First-principles data

Task: estimate the HSE06 hybrid DFT result for Sc2TeSe in No. 187 (remark: doubtful: it includes the strain energy of another functional's geometry).
Answer: relative energy E_rel (reference: P63/mmc structure) 67.87 meV/atom

Q: What does r2SCAN meta-GGA give for GaAlBi2 in R3m?
A: The formation energy from the elements is -0.01 eV atom⁻¹.

Q: What does PET-OMat-S (machine-learned potential) give for Ag3TeSe3Br in No. 160?
A: The formation energy from the elements is -0.18 eV atom⁻¹.

Task: estimate the r²SCAN-L result for NiPt2Pd in No. 123.
Answer: DOS within ~0.2 eV of E_F 0.984 states/eV per atom, average v_F 4.046 10⁵ m/s, spin polarization ratio near the Fermi energy -32.82 % and maximum spin magnetic moment on a single atom 0.966 μ_B

Task: estimate the r2SCAN meta-GGA result for LiCuGa2S4 in No. 121.
Answer: formation energy from the elements -0.96 eV atom⁻¹

Q: What does optPBE-vdW give for PbSiO3 in No. 221 (remark: without LO-TO splitting)?
A: The maximum zone-center phonon frequency (no LO-TO splitting) is 528 1/cm.

Task: estimate the r²SCAN+D3(BJ)-ATM result for IrN2 in No. 14 (+2.4% biaxial strain in (010), no Poisson relaxation).
Answer: elastic strain energy 29.83 meV/atom and average in-plane stress (tensile positive) 20.49 GPa

Q: What does HSE06 hybrid DFT give for Sr2CrNbO6 in No. 12 (pressurized to 6 GPa) (remark: not the ground state)?
A: The maximum spin magnetic moment on a single atom is 2.525 μ_B.

Q: What does DFT (PBEsol) give for InAl4SbAs4 in No. 44 (+1.5% biaxial strain in (001), no Poisson relaxation) (remark: doubtful)?
A: The static dielectric constant ε_0 is 13.6.

Q: What does r2SCAN meta-GGA give for pyrite-type ZnSe2 in No. 205?
A: The ρ_calc is 5.910 g/cm3, the mean NN distance is 2.462 Å, the a-axis length is 6.308 Å and the average first-shell bond length around the Se site is 2.367 Å.
In experiments on it, a = 6.29 Å (pyrite, synthesized under high pressure).

Q: What does OFR2 give for Ta3MoW4 in No. 65?
A: The calculated band-gap energy is 0.00 eV.

Q: What does DFT (PBEsol) give for BaZn3Al4 in No. 123?
A: The room-temperature resistivity is 12.6 μΩ cm.

Task: estimate the rVV10 result for As2Se3 in No. 62 (using the As2S3 cell parameters).
Answer: mean NN distance 2.499 Å and average first-shell bond length around the Se site 2.546 Å

Task: estimate the DFT (PBEsol) result for LaRh2Pt3 in Cmmm.
Answer: volume per atom 17.7 Å³/atom

Task: estimate the r2SCAN meta-GGA result for Ba2TiSnO6 in No. 12 (using the Ba2PbSnO6 cell parameters).
Answer: mean NN distance 2.247 Å and average nearest-neighbor distance at the 6-coordinate Ti site 2.054 Å

Q: What does DFT (PBEsol) give for Cu2Ag5 in No. 12?
A: The θ_D from elastic constants is 241.0 K.

Task: estimate the MACE-MPA-0 (machine-learned potential) result for CrCu3Te3Se in No. 160.
Answer: formation energy from the elements -0.17 eV atom⁻¹

Task: estimate the LAK result for Pt5Pd in No. 123.
Answer: formation energy from the elements -0.02 eV atom⁻¹

Q: What does r2SCAN meta-GGA give for LaAgZnGa2 in No. 119?
A: The DOS within ~0.2 eV of E_F is 0.361 states/eV per atom, the Drude ħω_p (rms average over x, y and z) is 5.466 eV, the ħω_p,ab is 5.134 eV, the ħω_p,c is 6.076 eV, the bulk resistivity × MFP, directional mean is 13.99 10⁻¹⁶ Ω m² and the bulk resistivity × MFP, basal plane is 15.72 10⁻¹⁶ Ω m².

Task: estimate the HSE06 hybrid DFT result for CoInSn4 in No. 123 (using the CoAuSn4 cell parameters) (remark: doubtful).
Answer: DOS within ~0.2 eV of E_F 0.363 states/eV per atom

Task: estimate the HSE06 hybrid DFT result for ScPdGa5 in No. 123 (remark: without LO-TO splitting).
Answer: maximum zone-center phonon frequency (no LO-TO splitting) 245 1/cm

Q: What does DFT (PBEsol) give for Sc2YAl3N6 in No. 156 (remark: without LO-TO splitting)?
A: The maximum zone-center phonon frequency (no LO-TO splitting) is 721 1/cm.

Q: What does HSE06 hybrid DFT give for BaScSn in No. 129?
A: The DOS within ~0.2 eV of E_F is 0.884 states/eV per atom, the shear modulus (VRH average) is 17.05 GPa, the aggregate Young's modulus Y (VRH) is 43.86 GPa, the single-crystal elastic constant C11 is 72.61 GPa, the single-crystal elastic constant C12 is 9.62 GPa and the single-crystal elastic constant C13 is 27.33 GPa.

Q: What does PET-OMat-S+D3(BJ) (machine-learned potential) give for Hg4CdSeTe4 in No. 160 (+1.2% shear deformation between [11-20] and [0001]) (remark: without LO-TO splitting)?
A: The maximum zone-center phonon frequency (no LO-TO splitting) is 160 1/cm.